Computed values

* Sr2TaNbO6 (space group P4/mmm): HSE06 N(E) within ~0.4 eV of E_F 0.192 states/eV per atom
* PdAsS (space group P213): optB86b-vdW N(E) within ~0.4 eV of E_F 0.439 states/eV per atom
* AlB2-type niobium diboride (space group P6/mmm), substitutional cadmium impurity at the niobium site (CdNb), 1 out of 8: TM N(E) within ~0.4 eV of E_F 0.330 states/eV per atom
* RhPd3As8 (space group R-3): r²SCAN N(E) within ~0.4 eV of E_F 0.319 states/eV per atom
* Mg6Pd2Zn (space group P-3m1), substitutional tin impurity at the magnesium site (SnMg) (next to 3 Mg, 3 Pd and 1 Zn), 1 out of 24: r²SCAN N(E) within ~0.4 eV of E_F 0.285 states/eV per atom
* La2Pt4AuSn3 (space group P-4m2), neutral H interstitial, 30-atom cell: TM N(E) within ~0.4 eV of E_F 0.569 states/eV per atom
* TaRhP (space group P31m), neutral rhodium-on-phosphorus antisite (RhP) (9-fold site), 27-atom host supercell: HSE06 (remark: doubtful: the average over energy may be far from the value at the Fermi level itself, and can even change the other way) N(E) within ~0.4 eV of E_F 0.310 states/eV per atom
* RuIrO4 (space group Cmmm), substitutional fluorine impurity at the oxygen site (FO) (next to 2 Ir and 1 Ru), 1 out of 16: r²SCAN N(E) within ~0.4 eV of E_F 0.463 states/eV per atom
* MgTi4S8 (space group R-3m): PBEsol N(E) within ~0.4 eV of E_F 0.457 states/eV per atom
* Cu2Bi5O12 (space group C2/m), neutral oxygen vacancy (VO) (next to 1 Bi and 2 Cu), 38-atom host supercell: PBEsol N(E) within ~0.4 eV of E_F 0.318 states/eV per atom, degree of spin polarisation around E_F -7.21 %, total spin moment m_s of the cell 3.792 μB, highest spin magnetic moment among all atomic sites 0.794 μB
* HfPd6Al (space group P4/mmm), substitutional zinc impurity at the palladium site (ZnPd) (next to 4 Hf and 8 Pd), 1 out of 24: HSE06 N(E) within ~0.4 eV of E_F 0.109 states/eV per atom
* TaAu5 (space group Amm2), substitutional hafnium impurity at the tantalum site (HfTa), 1 out of 6: r²SCAN+SOC N(E) within ~0.4 eV of E_F 0.487 states/eV per atom
* CrRh3 (space group Pm-3m), V substituting for Cr, 1 in 8: r²SCAN N(E) within ~0.4 eV of E_F 0.964 states/eV per atom, degree of spin polarisation around E_F 23.57 %, total spin moment m_s of the cell 13 μB, highest spin magnetic moment among all atomic sites 2.959 μB
* MoAl4 (space group Cm), substitutional platinum impurity at the aluminum site (PtAl) (site 4 of 7), 1 out of 24: PBEsol N(E) within ~0.4 eV of E_F 0.421 states/eV per atom
* La8P3Se5 (space group R-3m): optB88-vdW N(E) within ~0.4 eV of E_F 0.455 states/eV per atom
* AlB2-type yttrium disilicide, substitutional bismuth impurity at the silicon site (BiSi), 1 out of 16: rVV10 N(E) within ~0.4 eV of E_F 0.504 states/eV per atom
* Ga4AlN2As3 (space group R3m), neutral arsenic vacancy (VAs) (site 2 of 3), 30-atom host supercell: r²SCAN+D3(BJ) N(E) within ~0.4 eV of E_F 0.148 states/eV per atom
* pyrochlore yttrium iridate, substitutional antimony impurity at the iridium site (SbIr), 1 out of 8: rev-vdW-DF2 N(E) within ~0.4 eV of E_F 0.376 states/eV per atom
* Pd2In3 (space group P-3m1), substitutional lead impurity at the indium site (PbIn) (6-fold site), 1 out of 18: HSE06 N(E) within ~0.4 eV of E_F 0.239 states/eV per atom
* Ba2Nb5O9 (space group P4/mmm), substitutional lutetium impurity at the barium site (LuBa), 1 out of 4: HSE06 N(E) within ~0.4 eV of E_F 0.162 states/eV per atom
* Mo2SiGe3 (space group Cm), neutral silicon vacancy (VSi), 36-atom host supercell: r²SCAN+SOC N(E) within ~0.4 eV of E_F 0.361 states/eV per atom
* SrAu2Ga2 (space group P4/nmm): BEEF-vdW N(E) within ~0.4 eV of E_F 0.451 states/eV per atom
* Sr2RhCoSi2 (space group P-4m2): LDA N(E) within ~0.4 eV of E_F 0.561 states/eV per atom
* ZrFe4SiGe (space group Cmmm): PBEsol+SOC N(E) within ~0.4 eV of E_F 0.941 states/eV per atom, highest spin magnetic moment among all atomic sites 0.992 μB, maximum magnitude of the site-projected orbital moment 0.036 μB